Relaxed structures from a DFT study of Cu at the Σ5 (001) twist grain boundary in fcc Al

They can include metastable forms and reference structures, such as a clean host or a free molecule. Learned potentials proposed many of the starting structures, and made any amorphous part.

A periodic cell (Al149Cu), relaxed in r2SCAN with the first 20 atoms held:
150
Lattice="6.3161 6.3161 0 -6.3161 6.3161 0 0.5753 -1.768 30.5268" pbc="T T T"
Al 0.303 0.97 0.214
Al -0.985 3.442 0.216
Al -2.173 6.007 0.222
Al 4.143 6.007 0.222
Al 0.303 7.286 0.214
Al -3.449 8.474 0.224
Al 2.867 8.474 0.224
Al -0.985 9.758 0.216
Al 2.767 1.042 28.314
Al 0.304 2.322 28.31
Al -2.262 3.508 28.323
Al 4.054 3.507 28.323
Al -4.736 4.795 28.318
Al 1.58 4.795 28.318
Al 2.767 7.358 28.314
Al 0.304 8.638 28.31
Al -0.988 6.083 28.615
Al 5.328 6.083 28.615
Al 2.159 2.946 30.447
Al 2.159 9.262 30.447
Al 0.953 2.857 2.134
Al -2.869 4.101 2.134
Al 3.449 4.099 2.136
Al -0.29 5.354 2.132
Al -4.11 6.596 2.135
Al 2.206 6.595 2.137
Al 0.952 9.174 2.132
Al -0.287 11.67 2.13
Al -1.576 1.569 2.213
Al -1.577 7.887 2.214
Al 0.326 0.946 4.149
Al -0.952 3.477 4.148
Al -2.206 5.988 4.149
Al 4.112 5.987 4.149
Al 0.324 7.264 4.15
Al -3.482 8.514 4.15
Al 2.833 8.516 4.149
Al -0.951 9.794 4.148
Al -4.737 4.731 4.152
Al 1.579 4.73 4.151
Al -1.579 1.578 6.154
Al 0.946 2.839 6.153
Al -2.843 4.098 6.156
Al 3.475 4.101 6.152
Al -0.317 5.369 6.153
Al -4.097 6.628 6.158
Al 2.214 6.629 6.153
Al -1.579 7.894 6.152
Al 0.941 9.158 6.157
Al -0.314 11.689 6.157
Al 0.316 0.95 8.147
Al -4.736 4.737 8.148
Al 1.58 4.737 8.138
Al -2.21 6.004 8.146
Al 2.846 8.526 8.148
Al -0.946 9.79 8.147
Al 2.842 2.223 8.152
Al -0.935 3.477 8.151
Al 4.095 6.001 8.151
Al 0.319 7.254 8.15
Al -1.577 1.585 10.144
Al -2.825 4.123 10.144
Al 5.985 5.362 10.144
Al -4.117 6.652 10.143
Al -1.578 7.901 10.146
Al 0.961 9.145 10.144
Al 0.964 2.866 10.174
Al 3.456 4.124 10.177
Al -0.296 5.362 10.178
Al 2.197 6.615 10.175
Cu 1.578 4.747 12.024
Al 2.854 2.235 12.141
Al -0.929 3.477 12.143
Al -4.739 4.746 12.073
Al 4.091 6.019 12.143
Al -2.215 6.053 12.149
Al 0.306 7.256 12.145
Al 2.887 8.543 12.148
Al 0.273 0.949 12.153
Al -0.941 9.757 12.151
Al 0.984 2.91 14.012
Al 3.411 4.154 14.003
Al -0.266 5.348 14.016
Al 2.175 6.59 14.01
Al -2.853 4.176 14.052
Al 5.999 5.324 14.063
Al -4.159 6.643 14.055
Al 1.006 9.171 14.059
Al -1.58 1.601 14.349
Al -1.58 7.918 14.344
Al -4.744 4.78 16.18
Al 1.572 4.781 16.165
Al 2.835 7.355 16.445
Al 0.295 2.227 16.458
Al -2.185 3.495 16.479
Al 4.135 3.52 16.452
Al -0.992 6.056 16.455
Al 5.325 6.081 16.478
Al -3.455 7.354 16.469
Al 0.27 8.542 16.481
Al 0.941 0.347 18.379
Al 2.194 2.926 18.372
Al -0.302 4.167 18.374
Al -2.882 5.421 18.376
Al 3.431 5.424 18.369
Al 0.936 6.661 18.372
Al 2.189 9.239 18.379
Al -0.304 10.485 18.38
Al -1.595 1.635 18.456
Al -1.594 7.952 18.455
Al 0.309 2.266 20.387
Al -2.224 3.544 20.391
Al 4.092 3.544 20.387
Al -4.754 4.796 20.392
Al 1.561 4.797 20.387
Al -0.971 6.051 20.386
Al 5.346 6.051 20.39
Al -3.501 7.329 20.389
Al 2.813 7.329 20.386
Al 0.307 8.582 20.389
Al 0.92 0.382 22.393
Al -1.606 1.642 22.386
Al 2.192 2.906 22.395
Al -0.333 4.166 22.389
Al -2.864 5.433 22.391
Al 3.451 5.431 22.39
Al 0.92 6.698 22.391
Al -1.606 7.958 22.386
Al 2.193 9.222 22.397
Al -0.334 10.481 22.389
Al 2.811 1.005 24.393
Al 0.279 2.281 24.394
Al -2.226 3.535 24.394
Al 4.089 3.536 24.393
Al -4.759 4.813 24.393
Al 1.557 4.813 24.393
Al -0.976 6.067 24.39
Al 5.341 6.068 24.39
Al 2.81 7.321 24.393
Al 0.279 8.597 24.394
Al 2.18 2.914 26.326
Al 2.18 9.229 26.326
Al 0.889 0.379 26.404
Al -1.605 1.623 26.405
Al -0.352 4.203 26.406
Al 5.964 4.202 26.405
Al -2.846 5.441 26.408
Al 3.47 5.441 26.409
Al 0.889 6.696 26.404
Al -1.605 7.94 26.404

A periodic cell (Al149Cu), relaxed in r2SCAN with the first 20 atoms held:
150
Lattice="6.3161 6.3161 0 -6.3161 6.3161 0 0.5753 -1.768 30.5268" pbc="T T T"
Al 0.303 0.97 0.214
Al -0.985 3.442 0.216
Al -2.173 6.007 0.222
Al 4.143 6.007 0.222
Al 0.303 7.286 0.214
Al -3.449 8.474 0.224
Al 2.867 8.474 0.224
Al -0.985 9.758 0.216
Al 2.767 1.042 28.314
Al 0.304 2.322 28.31
Al -2.262 3.508 28.323
Al 4.054 3.507 28.323
Al -4.736 4.795 28.318
Al 1.58 4.795 28.318
Al 2.767 7.358 28.314
Al 0.304 8.638 28.31
Al -0.988 6.083 28.615
Al 5.328 6.083 28.615
Al 2.159 2.946 30.447
Al 2.159 9.262 30.447
Al 0.952 2.857 2.133
Al -2.868 4.099 2.134
Al 3.448 4.1 2.134
Al -0.288 5.354 2.13
Al -4.11 6.594 2.134
Al 2.206 6.593 2.135
Al 0.954 9.173 2.132
Al -0.288 11.669 2.13
Al -1.576 1.569 2.212
Al -1.576 7.884 2.211
Al 0.326 0.944 4.144
Al -0.952 3.476 4.145
Al -4.737 4.728 4.147
Al 1.579 4.729 4.146
Al -2.204 5.986 4.145
Al 4.112 5.986 4.145
Al 0.326 7.261 4.145
Al -3.482 8.513 4.145
Al 2.834 8.513 4.145
Al -0.951 9.792 4.145
Al -1.578 1.574 6.145
Al -1.578 7.892 6.146
Al 0.945 2.837 6.152
Al -2.843 4.098 6.15
Al 3.474 4.096 6.151
Al -0.314 5.367 6.152
Al -4.101 6.624 6.152
Al 2.216 6.625 6.153
Al 0.945 9.155 6.152
Al -0.313 11.682 6.15
Al 0.317 0.94 8.139
Al -0.942 3.469 8.14
Al -4.735 4.734 8.147
Al 1.582 4.733 8.144
Al -2.214 6 8.138
Al 4.105 6.001 8.139
Al 0.314 7.259 8.14
Al -3.467 8.527 8.141
Al 2.845 8.53 8.139
Al -0.941 9.787 8.138
Al -1.576 1.581 10.145
Al 0.955 2.829 10.142
Al -2.832 4.111 10.149
Al 3.489 4.113 10.142
Al -0.329 5.364 10.142
Al 5.992 5.365 10.148
Al -4.106 6.639 10.149
Al 2.207 6.642 10.14
Al -1.576 7.897 10.145
Al 0.952 9.15 10.15
Al -4.739 4.742 12.079
Al 1.579 4.741 12.056
Al 0.287 0.956 12.164
Al 2.873 2.214 12.159
Al -0.944 3.453 12.161
Al -2.201 6.036 12.161
Al 4.106 6.032 12.16
Al 0.29 7.265 12.166
Al 2.874 8.524 12.161
Al -0.95 9.765 12.16
Al 1.007 2.883 14.07
Al -2.863 4.157 14.062
Al 3.432 4.164 14.062
Al -0.279 5.32 14.083
Al 6.01 5.334 14.076
Al -4.143 6.627 14.066
Al 2.158 6.599 14.073
Al 0.991 9.178 14.072
Al -1.58 1.6 14.375
Al -1.577 7.912 14.377
Cu 1.585 4.768 16.035
Al -4.742 4.782 16.19
Al 0.308 2.283 16.495
Al -2.198 3.492 16.495
Al 4.084 3.539 16.488
Al -0.94 6.046 16.491
Al 5.34 6.092 16.495
Al -3.447 7.345 16.485
Al 2.818 7.311 16.483
Al 0.259 8.561 16.5
Al 0.943 0.359 18.39
Al 2.187 2.948 18.376
Al -0.29 4.179 18.384
Al -2.876 5.423 18.386
Al 3.414 5.422 18.375
Al 0.94 6.654 18.384
Al 2.184 9.238 18.391
Al -0.313 10.494 18.391
Al -1.595 1.639 18.468
Al -1.598 7.957 18.465
Al 0.304 2.27 20.397
Al 4.091 3.546 20.399
Al -2.221 3.551 20.396
Al -4.756 4.8 20.397
Al 1.56 4.801 20.401
Al -0.975 6.058 20.401
Al 5.34 6.053 20.396
Al -3.507 7.337 20.395
Al 2.814 7.336 20.398
Al 0.307 8.584 20.395
Al 0.917 0.384 22.397
Al -1.607 1.645 22.393
Al 2.192 2.909 22.401
Al -0.335 4.17 22.395
Al -2.867 5.436 22.394
Al 3.45 5.434 22.396
Al 0.918 6.704 22.397
Al -1.607 7.962 22.39
Al 2.192 9.227 22.4
Al -0.334 10.483 22.393
Al 2.81 1.007 24.399
Al 0.279 2.284 24.398
Al -2.228 3.538 24.399
Al 4.09 3.538 24.4
Al -4.759 4.816 24.4
Al 1.556 4.816 24.397
Al -0.978 6.069 24.396
Al 5.34 6.069 24.396
Al 2.808 7.323 24.397
Al 0.278 8.6 24.399
Al 2.18 2.914 26.328
Al 2.181 9.23 26.329
Al 0.888 0.38 26.407
Al -1.606 1.624 26.409
Al -0.352 4.204 26.409
Al 5.964 4.204 26.408
Al -2.846 5.443 26.412
Al 3.47 5.443 26.412
Al 0.888 6.697 26.405
Al -1.605 7.94 26.406

A periodic cell (Al149Cu), relaxed in r2SCAN with the first 20 atoms held:
150
Lattice="6.3161 6.3161 0 -6.3161 6.3161 0 0.5753 -1.768 30.5268" pbc="T T T"
Al 0.303 0.97 0.214
Al -0.985 3.442 0.216
Al -2.173 6.007 0.222
Al 4.143 6.007 0.222
Al 0.303 7.286 0.214
Al -3.449 8.474 0.224
Al 2.867 8.474 0.224
Al -0.985 9.758 0.216
Al 2.767 1.042 28.314
Al 0.304 2.322 28.31
Al -2.262 3.508 28.323
Al 4.054 3.507 28.323
Al -4.736 4.795 28.318
Al 1.58 4.795 28.318
Al 2.767 7.358 28.314
Al 0.304 8.638 28.31
Al -0.988 6.083 28.615
Al 5.328 6.083 28.615
Al 2.159 2.946 30.447
Al 2.159 9.262 30.447
Al 0.94 2.865 2.134
Al -2.884 4.11 2.133
Al 3.433 4.109 2.134
Al -0.302 5.363 2.133
Al -4.123 6.603 2.137
Al 2.193 6.603 2.136
Al 0.939 9.183 2.133
Al -0.303 11.678 2.133
Al -1.592 1.579 2.214
Al -1.592 7.895 2.214
Al -0.981 3.494 4.148
Al -2.236 6.005 4.15
Al 0.298 7.28 4.149
Al -3.511 8.533 4.149
Al 2.806 8.532 4.147
Al -0.981 9.811 4.149
Al 0.298 0.964 4.15
Al -4.766 4.748 4.151
Al 1.55 4.748 4.152
Al 4.082 6.005 4.15
Al -1.621 1.604 6.153
Al 0.902 2.867 6.156
Al -2.886 4.126 6.156
Al 3.429 4.127 6.157
Al -0.357 5.396 6.157
Al -4.144 6.655 6.158
Al 2.171 6.654 6.158
Al -1.622 7.921 6.153
Al 0.901 9.183 6.158
Al -0.357 11.712 6.158
Al 0.262 0.983 8.147
Al 2.788 2.252 8.149
Al -0.997 3.51 8.147
Al -2.269 6.037 8.148
Al 4.047 6.039 8.147
Al 0.258 7.295 8.148
Al 2.789 8.566 8.148
Al -1.001 9.824 8.149
Al -4.792 4.771 8.152
Al 1.523 4.773 8.152
Al 5.92 5.414 10.15
Al -1.642 1.634 10.155
Al 0.884 2.889 10.16
Al -2.9 4.158 10.153
Al 3.404 4.163 10.157
Al -0.397 5.412 10.162
Al -4.174 6.69 10.152
Al 2.137 6.684 10.152
Al -1.649 7.937 10.158
Al 0.884 9.19 10.158
Al -4.813 4.808 12.07
Al 1.482 4.816 12.113
Al -1.038 9.819 12.145
Al 0.211 1.021 12.16
Al 2.782 2.268 12.165
Al -1.033 3.532 12.185
Al -2.285 6.083 12.196
Al 4.027 6.084 12.165
Al 0.201 7.3 12.189
Al 2.792 8.568 12.16
Al -2.99 4.179 14.046
Al 0.879 9.239 14.045
Al 0.886 2.975 14.06
Al 3.372 4.22 14.076
Al 5.948 5.381 14.05
Al -4.249 6.712 14.107
Al 2.072 6.686 14.104
Al -0.468 5.419 14.287
Al -1.667 7.966 14.335
Al -1.627 1.623 14.355
Al -4.74 4.72 16.188
Al 1.538 4.804 16.219
Al -2.032 3.604 16.412
Al 0.288 8.343 16.421
Al 0.391 2.145 16.469
Al 4.177 3.475 16.459
Al 5.373 6.043 16.501
Al -3.288 7.222 16.483
Al 2.938 7.354 16.485
Cu -0.883 6.012 16.727
Al 2.253 9.217 18.339
Al 1.022 0.294 18.379
Al -1.527 1.637 18.442
Al 2.265 2.867 18.359
Al -0.228 4.134 18.392
Al -2.787 5.374 18.399
Al 3.481 5.383 18.377
Al 1.002 6.623 18.406
Al -0.246 10.413 18.357
Al -1.515 7.892 18.462
Al 0.367 2.228 20.387
Al -2.172 3.516 20.392
Al 4.144 3.513 20.384
Al -4.708 4.759 20.386
Al 1.61 4.758 20.397
Al -0.914 6.019 20.426
Al 5.398 6.02 20.369
Al -3.44 7.295 20.392
Al 2.874 7.308 20.384
Al 0.366 8.549 20.386
Al 0.959 0.358 22.385
Al -1.564 1.614 22.38
Al 2.233 2.88 22.393
Al -0.293 4.135 22.396
Al -2.83 5.409 22.398
Al 3.493 5.406 22.381
Al 0.968 6.674 22.398
Al -1.563 7.941 22.39
Al 2.232 9.198 22.396
Al -0.293 10.462 22.382
Al 2.836 0.989 24.396
Al 0.307 2.263 24.396
Al -2.2 3.518 24.396
Al 4.116 3.52 24.396
Al -4.734 4.798 24.394
Al 1.587 4.797 24.396
Al -0.948 6.052 24.392
Al 5.368 6.051 24.389
Al 2.84 7.305 24.395
Al 0.307 8.583 24.393
Al 2.195 2.905 26.326
Al 2.194 9.222 26.328
Al 0.902 0.37 26.404
Al -1.592 1.614 26.407
Al -0.338 4.193 26.405
Al 5.976 4.194 26.405
Al -2.832 5.433 26.412
Al 3.484 5.435 26.41
Al 0.902 6.69 26.404
Al -1.592 7.932 26.406

A periodic cell (Al150Cu), relaxed in r2SCAN with the first 20 atoms held:
151
Lattice="6.3161 6.3161 0 -6.3161 6.3161 0 0.5753 -1.768 30.5268" pbc="T T T"
Al 0.303 0.97 0.214
Al -0.985 3.442 0.216
Al -2.173 6.007 0.222
Al 4.143 6.007 0.222
Al 0.303 7.286 0.214
Al -3.449 8.474 0.224
Al 2.867 8.474 0.224
Al -0.985 9.758 0.216
Al 2.767 1.042 28.314
Al 0.304 2.322 28.31
Al -2.262 3.508 28.323
Al 4.054 3.507 28.323
Al -4.736 4.795 28.318
Al 1.58 4.795 28.318
Al 2.767 7.358 28.314
Al 0.304 8.638 28.31
Al -0.988 6.083 28.615
Al 5.328 6.083 28.615
Al 2.159 2.946 30.447
Al 2.159 9.262 30.447
Al 0.967 2.844 2.125
Al -2.854 4.086 2.127
Al 3.462 4.086 2.126
Al -0.272 5.339 2.119
Al -4.097 6.58 2.125
Al 2.219 6.58 2.125
Al 0.966 9.16 2.125
Al -0.272 11.655 2.119
Al -1.562 1.554 2.202
Al -1.561 7.87 2.203
Al 0.355 0.916 4.126
Al -0.923 3.448 4.129
Al -4.707 4.7 4.131
Al 1.609 4.699 4.131
Al -2.176 5.957 4.129
Al 4.14 5.957 4.127
Al 0.354 7.232 4.128
Al -3.453 8.485 4.128
Al 2.863 8.485 4.129
Al -0.922 9.765 4.129
Al -1.533 1.531 6.12
Al 0.989 2.793 6.124
Al -2.8 4.052 6.127
Al 3.517 4.054 6.125
Al -0.27 5.323 6.125
Al -4.059 6.581 6.124
Al 2.261 6.583 6.127
Al -1.536 7.847 6.122
Al 0.988 9.112 6.126
Al -0.271 11.641 6.124
Al 0.376 0.882 8.11
Al -0.885 3.407 8.106
Al -4.677 4.674 8.113
Al 1.642 4.67 8.108
Al -2.158 5.94 8.104
Al 4.163 5.945 8.109
Al 0.377 7.2 8.104
Al -3.415 8.468 8.108
Al 2.906 8.466 8.112
Al -0.885 9.734 8.107
Al -1.495 1.507 10.117
Al 1.021 2.749 10.114
Al -2.759 4.032 10.106
Al 3.553 4.047 10.105
Al -0.233 5.284 10.083
Al 6.063 5.296 10.111
Al -4.043 6.561 10.11
Al 2.28 6.57 10.11
Al -1.506 7.824 10.088
Al 1.02 9.076 10.107
Al -4.67 4.645 12.044
Al 1.646 4.672 12.039
Al -2.054 5.916 12.033
Al 2.944 2.142 12.084
Al -0.847 3.351 12.129
Al 4.199 5.955 12.118
Al 0.376 7.196 12.128
Al 2.943 8.447 12.103
Al -0.879 9.659 12.095
Al 0.383 0.849 12.202
Al -3.801 6.509 13.909
Al -2.765 4.05 14.005
Al 3.495 4.071 14.019
Al 6.015 5.099 14.049
Al 2.262 6.522 14.026
Al 1.079 2.828 14.082
Al -0.248 5.275 14.073
Al 1.12 9.071 14.091
Al -1.59 1.558 14.331
Al -1.47 7.913 14.338
Cu 0.63 0.659 15.229
Al -4.762 4.772 16.202
Al 1.575 4.861 16.2
Al -3.515 7.437 16.445
Al 2.755 7.459 16.441
Al 4.074 3.55 16.507
Al -2.262 3.586 16.523
Al -1.048 6.112 16.469
Al 5.134 6.073 16.526
Al 0.204 8.617 16.512
Al 0.19 2.505 16.63
Al 0.858 0.419 18.366
Al 2.14 2.979 18.444
Al -2.967 5.508 18.393
Al 3.337 5.476 18.431
Al 0.878 6.731 18.403
Al 2.133 9.296 18.426
Al -0.357 10.552 18.417
Al -1.673 1.689 18.494
Al -0.397 4.296 18.486
Al -1.65 8.006 18.484
Al 0.248 2.318 20.423
Al -2.286 3.601 20.423
Al 4.045 3.595 20.422
Al -4.809 4.858 20.417
Al 1.506 4.851 20.44
Al -1.033 6.123 20.441
Al 5.293 6.105 20.423
Al -3.565 7.381 20.42
Al 2.756 7.38 20.424
Al 0.253 8.637 20.417
Al 0.877 0.425 22.419
Al -1.65 1.683 22.412
Al 2.15 2.946 22.425
Al -0.378 4.205 22.42
Al -2.912 5.473 22.42
Al 3.413 5.473 22.417
Al 0.877 6.741 22.421
Al -1.652 8.002 22.416
Al 2.147 9.264 22.42
Al -0.373 10.523 22.417
Al 2.78 1.031 24.414
Al 0.249 2.308 24.415
Al -2.256 3.563 24.411
Al 4.061 3.564 24.412
Al -4.788 4.84 24.414
Al 1.527 4.838 24.411
Al -1.005 6.095 24.41
Al 5.313 6.094 24.41
Al 2.783 7.346 24.411
Al 0.251 8.626 24.413
Al 2.165 2.928 26.337
Al 2.166 9.243 26.335
Al 0.873 0.391 26.418
Al -1.62 1.636 26.412
Al -0.367 4.217 26.417
Al 5.949 4.217 26.419
Al -2.86 5.454 26.418
Al 3.457 5.454 26.418
Al 0.873 6.707 26.416
Al -1.619 7.952 26.413

A periodic cell (Al149Cu), relaxed in r2SCAN with the first 20 atoms held:
150
Lattice="6.3161 6.3161 0 -6.3161 6.3161 0 0.5753 -1.768 30.5268" pbc="T T T"
Al 0.303 0.97 0.214
Al -0.985 3.442 0.216
Al -2.173 6.007 0.222
Al 4.143 6.007 0.222
Al 0.303 7.286 0.214
Al -3.449 8.474 0.224
Al 2.867 8.474 0.224
Al -0.985 9.758 0.216
Al 2.767 1.042 28.314
Al 0.304 2.322 28.31
Al -2.262 3.508 28.323
Al 4.054 3.507 28.323
Al -4.736 4.795 28.318
Al 1.58 4.795 28.318
Al 2.767 7.358 28.314
Al 0.304 8.638 28.31
Al -0.988 6.083 28.615
Al 5.328 6.083 28.615
Al 2.159 2.946 30.447
Al 2.159 9.262 30.447
Al 0.946 2.874 2.13
Al -2.877 4.115 2.132
Al 3.439 4.116 2.133
Al -0.297 5.368 2.129
Al -4.117 6.61 2.135
Al 2.199 6.61 2.135
Al 0.946 9.189 2.131
Al -0.297 11.685 2.131
Al -1.585 1.586 2.213
Al -1.585 7.901 2.212
Al 0.312 0.978 4.149
Al -0.968 3.509 4.147
Al 1.562 4.761 4.15
Al -2.22 6.016 4.149
Al 0.31 7.294 4.149
Al -3.498 8.546 4.149
Al 2.818 8.547 4.15
Al -0.969 9.824 4.148
Al -4.752 4.759 4.15
Al 4.094 6.02 4.15
Al -1.604 1.626 6.149
Al -1.603 7.938 6.149
Al 0.921 2.889 6.153
Al -2.866 4.146 6.154
Al 3.447 4.145 6.152
Al -0.338 5.415 6.157
Al -4.123 6.675 6.155
Al 2.189 6.675 6.154
Al 0.921 9.201 6.155
Al -0.337 11.732 6.154
Al 0.284 1.014 8.138
Al 2.814 2.276 8.147
Al -4.761 4.801 8.145
Al 4.066 6.063 8.137
Al 2.812 8.593 8.147
Al -0.973 9.846 8.138
Al -0.974 3.539 8.153
Al 1.548 4.799 8.155
Al -2.24 6.064 8.152
Al 0.285 7.32 8.15
Al -1.622 1.657 10.147
Al 3.45 4.19 10.149
Al 5.953 5.448 10.115
Al 0.926 2.921 10.157
Al -2.87 4.189 10.158
Al -0.362 5.442 10.174
Al -4.15 6.726 10.155
Al 2.159 6.727 10.155
Al -1.623 7.971 10.159
Al 0.912 9.238 10.152
Al 0.247 1.049 12.14
Al -4.8 4.846 12.084
Al 1.574 4.837 12.104
Al -1.006 9.892 12.147
Al 2.841 2.3 12.208
Al -0.998 3.527 12.166
Al -2.28 6.116 12.188
Al 4.069 6.138 12.153
Al 0.23 7.384 12.169
Al 2.805 8.627 12.185
Cu 5.951 5.479 13.817
Al -0.333 5.416 14.05
Al 0.98 2.986 14.061
Al -2.904 4.221 14.088
Al 3.544 4.335 14.135
Al -4.346 6.652 14.133
Al 2.085 6.758 14.086
Al 0.844 9.395 14.065
Al -1.565 1.584 14.331
Al -1.651 7.938 14.36
Al -4.702 4.703 16.22
Al 1.584 4.744 16.194
Al 5.385 5.91 16.266
Al 0.33 2.13 16.448
Al 0.356 8.445 16.445
Al -2.132 3.438 16.471
Al 4.142 3.39 16.5
Al -0.968 6.01 16.502
Al -3.43 7.255 16.502
Al 2.938 7.265 16.487
Al -0.269 10.414 18.349
Al 0.951 0.267 18.359
Al -1.535 1.545 18.432
Al 2.215 2.856 18.385
Al -0.268 4.091 18.38
Al -2.849 5.345 18.399
Al 3.496 5.349 18.358
Al 0.987 6.591 18.387
Al 2.233 9.161 18.381
Al -1.544 7.884 18.474
Al 0.336 2.206 20.39
Al -2.189 3.474 20.385
Al 4.122 3.485 20.391
Al -4.729 4.735 20.387
Al 1.599 4.741 20.388
Al -0.937 5.988 20.393
Al 5.377 5.987 20.382
Al -3.478 7.269 20.387
Al 2.854 7.269 20.384
Al 0.342 8.527 20.391
Al 0.943 0.336 22.392
Al -1.58 1.595 22.387
Al 2.216 2.86 22.396
Al -0.309 4.121 22.389
Al -2.842 5.384 22.389
Al 3.476 5.388 22.391
Al 0.947 6.654 22.393
Al -1.582 7.911 22.385
Al 2.219 9.176 22.395
Al -0.311 10.436 22.389
Al 2.826 0.974 24.394
Al 0.295 2.25 24.394
Al -2.21 3.504 24.393
Al 4.105 3.504 24.395
Al -4.742 4.782 24.392
Al 1.573 4.784 24.392
Al -0.96 6.037 24.389
Al 5.356 6.037 24.39
Al 2.827 7.291 24.394
Al 0.296 8.567 24.394
Al 2.188 2.898 26.326
Al 2.189 9.213 26.326
Al 0.897 0.365 26.403
Al -1.597 1.608 26.406
Al -0.344 4.187 26.404
Al 5.972 4.186 26.403
Al -2.839 5.427 26.407
Al 3.478 5.427 26.409
Al 0.896 6.681 26.403
Al -1.597 7.921 26.405

A periodic cell (Al150), relaxed in r2SCAN with the first 20 atoms held:
150
Lattice="6.3161 6.3161 0 -6.3161 6.3161 0 0.5753 -1.768 30.5268" pbc="T T T"
Al 0.303 0.97 0.214
Al -0.985 3.442 0.216
Al -2.173 6.007 0.222
Al 4.143 6.007 0.222
Al 0.303 7.286 0.214
Al -3.449 8.474 0.224
Al 2.867 8.474 0.224
Al -0.985 9.758 0.216
Al 2.767 1.042 28.314
Al 0.304 2.322 28.31
Al -2.262 3.508 28.323
Al 4.054 3.507 28.323
Al -4.736 4.795 28.318
Al 1.58 4.795 28.318
Al 2.767 7.358 28.314
Al 0.304 8.638 28.31
Al -0.988 6.083 28.615
Al 5.328 6.083 28.615
Al 2.159 2.946 30.447
Al 2.159 9.262 30.447
Al 0.954 2.856 2.131
Al -2.868 4.099 2.132
Al 3.448 4.099 2.132
Al -0.287 5.353 2.128
Al -4.11 6.593 2.133
Al 2.207 6.593 2.133
Al 0.954 9.172 2.131
Al -0.287 11.669 2.128
Al -1.575 1.568 2.21
Al -1.575 7.884 2.21
Al 0.329 0.943 4.141
Al -0.949 3.474 4.141
Al -4.735 4.726 4.144
Al 1.581 4.726 4.143
Al -2.203 5.984 4.142
Al 4.113 5.984 4.142
Al 0.328 7.259 4.141
Al -3.48 8.511 4.141
Al 2.836 8.512 4.141
Al -0.949 9.791 4.142
Al -1.575 1.573 6.141
Al 0.948 2.835 6.145
Al -2.84 4.095 6.145
Al 3.476 4.094 6.145
Al -0.311 5.364 6.146
Al -4.098 6.622 6.146
Al 2.218 6.622 6.146
Al -1.575 7.888 6.14
Al 0.949 9.152 6.145
Al -0.311 11.681 6.145
Al 0.322 0.938 8.133
Al -0.938 3.466 8.133
Al -4.732 4.728 8.138
Al 1.585 4.728 8.137
Al -2.208 5.995 8.132
Al 4.108 5.995 8.132
Al 0.322 7.253 8.133
Al -3.466 8.523 8.133
Al 2.85 8.523 8.134
Al -0.938 9.782 8.132
Al -1.57 1.575 10.135
Al 0.96 2.827 10.138
Al -2.826 4.106 10.137
Al 3.49 4.106 10.137
Al -0.319 5.359 10.136
Al 5.997 5.358 10.136
Al -4.104 6.633 10.136
Al 2.214 6.633 10.135
Al -1.571 7.892 10.134
Al 0.96 9.142 10.138
Al 0.297 0.948 12.15
Al 2.879 2.203 12.146
Al -0.943 3.447 12.147
Al -4.734 4.735 12.069
Al 1.583 4.736 12.069
Al -2.197 6.026 12.145
Al 4.12 6.025 12.146
Al 2.879 8.518 12.146
Al -0.943 9.762 12.147
Al 0.296 7.264 12.15
Al 0.998 2.86 14.061
Al -2.863 4.147 14.051
Al 3.454 4.146 14.051
Al -0.296 5.331 14.066
Al 6.019 5.331 14.066
Al -4.134 6.615 14.054
Al 2.182 6.615 14.053
Al 0.996 9.176 14.061
Al -1.571 1.596 14.358
Al -1.573 7.913 14.357
Al -4.74 4.781 16.186
Al 1.578 4.781 16.184
Al 0.281 2.23 16.492
Al -2.181 3.509 16.488
Al 4.136 3.507 16.486
Al -0.995 6.071 16.485
Al 5.321 6.07 16.485
Al -3.472 7.361 16.474
Al 2.845 7.362 16.474
Al 0.28 8.545 16.493
Al 0.937 0.348 18.392
Al 2.19 2.928 18.392
Al -0.302 4.173 18.394
Al -2.886 5.427 18.389
Al 3.43 5.427 18.387
Al 0.937 6.665 18.392
Al 2.189 9.245 18.392
Al -0.303 10.489 18.393
Al -1.596 1.636 18.47
Al -1.596 7.952 18.471
Al 0.306 2.269 20.4
Al -2.225 3.546 20.4
Al 4.091 3.547 20.398
Al -4.755 4.799 20.404
Al 1.562 4.799 20.404
Al -0.971 6.053 20.402
Al 5.345 6.054 20.402
Al -3.505 7.332 20.4
Al 2.812 7.332 20.4
Al 0.306 8.586 20.4
Al 0.918 0.385 22.401
Al -1.608 1.644 22.396
Al 2.19 2.909 22.405
Al -0.335 4.167 22.4
Al -2.866 5.434 22.4
Al 3.45 5.434 22.4
Al 0.919 6.701 22.401
Al -1.608 7.961 22.395
Al 2.19 9.224 22.406
Al -0.335 10.484 22.399
Al 2.808 1.006 24.4
Al 0.277 2.283 24.4
Al -2.228 3.537 24.401
Al 4.088 3.537 24.4
Al -4.761 4.815 24.4
Al 1.555 4.815 24.4
Al -0.977 6.069 24.397
Al 5.339 6.069 24.397
Al 2.808 7.322 24.4
Al 0.277 8.599 24.4
Al 2.179 2.914 26.329
Al 2.179 9.23 26.329
Al 0.887 0.38 26.408
Al -1.606 1.623 26.408
Al -0.353 4.203 26.409
Al 5.963 4.204 26.409
Al -2.847 5.443 26.413
Al 3.469 5.442 26.413
Al 0.887 6.696 26.408
Al -1.606 7.94 26.408
